Calculated properties

Crystal, Method, Remark, Result
C2/m Pt3Si(110) on top of P-3m1 La2O2S(0001), r2SCAN+rVV10 with HSE06 band edges, this method failed a lab check: a barrier's change between two metals on one substrate, electron barrier 1.88 eV; hole barrier 2.21 eV
Fm-3m Al(111) on Pmc21 AlGaN2(100) [wurtzite (11-20)], r2SCAN+rVV10 with HSE06 band edges, this method failed a lab check: a barrier's change between two metals on one substrate, electron barrier 1.67 eV; hole barrier 2.72 eV
"Fm-3m Au(111) on top of C2/m MnPS3(001), fit 2", r2SCAN+rVV10 with HSE06 band edges, this method failed a lab check: a barrier's change between two metals on one substrate, electron barrier 0.774 eV; hole barrier 2.21 eV
PtTe2 monolayer in contact with Ti(0001), r2SCAN+rVV10 with HSE06 band edges, "the sheet didn't stay whole; this method failed a lab check: a barrier's change between two contacts, against spectra", electron barrier 1.04 eV; hole barrier -0.389 eV
Fm-3m Pt(100) on top of Pa-3 MgTe2(100), r2SCAN+rVV10 with HSE06 band edges, this method failed a lab check: a barrier's change between two metals on one substrate, electron barrier 1.41 eV; hole barrier 0.328 eV
P6/mmm AlB2(0001) on top of P3_121 BeF2(10-10), r2SCAN+rVV10 with HSE06 band edges, this method failed a lab check: a barrier's change between two metals on one substrate, electron barrier 3.11 eV; hole barrier 7.95 eV
Im-3m W(111) on P-6m2 GaSe(0001), r2SCAN+rVV10 with HSE06 band edges, this method failed a lab check: a barrier's change between two metals on one substrate, electron barrier 0.977 eV; hole barrier 0.803 eV
Fm-3m Au(111) on top of Fm-3m Rb2Se(111), r2SCAN+rVV10 with HSE06 band edges, this method failed a lab check: a barrier's change between two metals on one substrate, electron barrier 2.24 eV; hole barrier 0.393 eV
ZrN/AlP(001) contact, r2SCAN with HSE06 band edges, this method failed a lab check: a barrier's change between two contacts on one III–V crystal; this method failed a lab check: a barrier's change between two nitrides or other such compounds on Si or Ge, electron barrier 0.753 eV; hole barrier 1.50 eV
Fd-3m SrPd2(111) on top of Fm-3m Rb2Se(111), r2SCAN+rVV10 with HSE06 band edges, this method failed a lab check: a barrier's change between two metals on one substrate, electron barrier 0.0389 eV; hole barrier 2.59 eV
MoTe2 monolayer in contact with Ti(0001), r2SCAN+rVV10 with HSE06 band edges, "this method failed a lab check: a barrier's change between two contacts, against spectra", electron barrier 0.641 eV; hole barrier 0.735 eV
monolayer ZrS2 on Mo(110), r2SCAN+rVV10 with HSE06 band edges, "the sheet didn't stay whole; this method failed a lab check: a barrier's change between two contacts, against spectra", electron barrier 0.642 eV; hole barrier 1.34 eV
Pm-3m YbIn(110) on top of P6_3/mmc BN(0001), r2SCAN+rVV10 with HSE06 band edges, this method failed a lab check: a barrier's change between two metals on one substrate, electron barrier 1.66 eV; hole barrier 3.85 eV
C2/c Pd5B2(100) on top of F-43m SiC(110), r2SCAN+rVV10 with HSE06 band edges, this method failed a lab check: a barrier's change between two metals on one substrate, electron barrier 0.553 eV; hole barrier 1.67 eV
Im-3m Na(110) on top of R3m GeTe(11-20), r2SCAN+rVV10 with HSE06 band edges, this method failed a lab check: a barrier's change between two metals on one substrate, electron barrier 0.262 eV
"Pm-3m CoAl(110) on top of R-3m NaInSe2(01-12), fit 3", r2SCAN+rVV10 with HSE06 band edges, this method failed a lab check: a barrier's change between two metals on one substrate, electron barrier -0.0947 eV; hole barrier 1.88 eV
Cmcm ScGe2(010) on top of Pnma Ba3GeO(010), r2SCAN+rVV10 with HSE06 band edges, this method failed a lab check: a barrier's change between two metals on one substrate, electron barrier 0.666 eV; hole barrier -0.0854 eV
Fm-3m VN(100) on top of P4/nmm ThOS(001), r2SCAN+rVV10 with HSE06 band edges, this method failed a lab check: a barrier's change between two metals on one substrate, electron barrier -0.376 eV; hole barrier 2.22 eV
TiAl(101) on top of fluorite-structured BaF2(111), r2SCAN+rVV10 with HSE06 band edges, -, electron barrier 2.50 eV
Mo/InP(110) contact, r2SCAN with HSE06 band edges, this method failed a lab check: a barrier's change between two contacts on one III–V crystal; this method failed a lab check: a barrier's change between two nitrides or other such compounds on Si or Ge, electron barrier 0.369 eV; hole barrier 0.967 eV
TiS3 monolayer in contact with Ta(110), r2SCAN+rVV10 with HSE06 band edges, "the sheet didn't stay whole; this method failed a lab check: a barrier's change between two contacts, against spectra", electron barrier -0.0741 eV; hole barrier 1.19 eV
P4_2/mnm RuO2(100) on top of P4_12_12 TeO2(101), r2SCAN+rVV10 with HSE06 band edges, this method failed a lab check: a barrier's change between two metals on one substrate, electron barrier 2.18 eV; hole barrier 1.95 eV
Ag(111) on top of lithium niobate-structured LiNbO3(11−20), r2SCAN+rVV10 with HSE06 band edges, -, electron barrier 0.828 eV
BiOBr monolayer in contact with Ti(10-11), r2SCAN+rVV10 with HSE06 band edges, "the sheet didn't stay whole; this method failed a lab check: a barrier's change between two contacts, against spectra", electron barrier 0.135 eV; hole barrier 2.98 eV